Calculated properties

[ωB97M-V/SMD//B3LYP-D4] aqueous Al(OH)F(H₂O)-NHAl(OH)₂(H₂O) + HF₂⁻ reaction (Al–N cleavage, AlN cluster model), 3 further explicit waters, etchant at 1 mol/L, a path on which the metal first binds the new group (remark: this method missed its lab check; no saddle was found, so a constrained structure stands in for it; includes the metal's uptake of water; the metal may hold too few waters; forms with a further bridge, which can be much lower, were left out): electronic energy of the third transition state (Al–N bond breaking) with respect to the separated reactants = -102.4 kJ/mol